Computed values

Compound & Case & Functional & Remark & E_des(etch product) [eV] \\
\hline
α-AlF3(01-12) + 1 AlF3 & reaction Al(THF)* + 3 F* → AlF3(THF)(g) at the added Al atom (originally bonded to 5 F), simulation cell with a 1.92 nm² cross-section parallel to the surface & rev-vdW-DF2//r2SCAN+rVV10 & not checked against measurements; a state may be metastable & 2.30 \\
β-phase ZrF4(100) & reaction Zr(tfac)3* + F* → Zr vacancy + ZrF(tfac)3(g) (tfac = trifluoroacetylacetonate) at a top Zr atom (originally bonded to 6 F), simulation cell with a 1.54 nm² cross-section parallel to the surface & rev-vdW-DF2//r2SCAN+rVV10 & not checked against measurements; a state may be metastable; crowded by its periodic images & 2.61 \\
SnF4(001) slab & reaction SnH2* + 2 F* → Sn vacancy + SnH2F2(g) at a top Sn atom (originally bonded to 6 F), simulation cell with a 1.65 nm² cross-section parallel to the surface & HSE06-D3(BJ)//r2SCAN+rVV10 & not checked against measurements; a state may be metastable & 4.07 \\
fluorine-terminated m-ZrO2(-111) with a F surface density of 18.0 nm⁻² & reaction Zr(hfac)2* + 2 F* → Zr vacancy + ZrF2(hfac)2(g) at a top Zr atom (originally bonded to 6 F; already out on the surface, 6.4 Å from its lattice site), 1.33 nm² cell of a rebuilt version of the surface & RPBE//r2SCAN+rVV10 & not checked against measurements; crowded by its periodic images; the last uptake includes an O atom's return to its site; the surface has many rebuilt forms, and lower ones may exist; the surface is metastable, as it has a lower form & 0.00 \\